Calculated properties

According to HSE06+D3, BaGeLi<sub>2</sub>Te<sub>4</sub> (space group I-42m) has a volume of 29.7 Å³/atom.